Simulation summary

- ordered Ba₀.₅Sr₀.₅ (Pm3̄m): PET-OMAD-S (machine-learned potential) aggregate compressional wave velocity V_P 2.292 km/s, transverse sound velocity v_t of the polycrystalline aggregate 1.292 km/s, Debye temperature (elastic) 112.3 K
- Mg₂ZnP₂ (P3m1): r2SCAN meta-GGA theoretical density 3.194 g/cc, mean nearest-neighbour (NN) spacing 2.518 Å, length of lattice vector a 4.014 Å, lattice parameter c 6.555 Å, average P-site bond length (7 nearest neighbors) 2.625 Å
- Sn3SiGe4 (Cm), +3% uniaxial strain along [001]: r2SCAN meta-GGA N(E) within ~0.2 eV of E_F 0.082 states/eV per atom, strain energy 6.565 meV per atom, uniaxial stress (+ tensile, − compressive) 2.601 GPa
- ZnSiP₂ (Cm): PET-OMAD-S+D3(BJ) (machine-learned potential) formation energy per atom -0.25 eV atom⁻¹ [measured: ZnSiP2 (I-42d): formation enthalpy = -123.9 kJ/mol]